Formula, Case, Functional, Remark, Nearest-neighbour Zr distance of the extra O after relaxation [Å], Distance from the added O to the nearest O (after relaxation) [Å], Nearest-neighbour Hf distance of the extra O after relaxation [Å]
(001)-oriented polar orthorhombic Hf0.5Zr0.5O2 (space group Pca2_1) between short-circuited (110)-oriented tungsten electrodes, "8 cation planes thick, ordered alloy, bcc W strained to fit the film, abrupt single-domain model, polarization counted from cubic fluorite, polarized from bottom to top, with one added O atom between cation planes 4 and 5 from the bottom, one per 79 Å², neutral cell", r2SCAN+rVV10, not checked against measurements, 2.13, 1.46, 2.09